SevenNet-l3i5 (machine-learned potential) gives Ti3Fe6Sn2C in P-3m1 (remark: without LO-TO splitting) a highest phonon wavenumber at q = 0 (without LO–TO splitting) of 861 cm-1.